DFT results

crystal & space group & theory & remark & energy of mixing from CsMgCl3 and RbMgCl3 in the P63/mmc structure [meV/atom] \\
\hline
hexagonal Mg$_2$RbCsCl$_6$ & P-6m2 & DFT (PBEsol) & doubtful: it includes the strain energy of another functional's geometry & 1.344 \\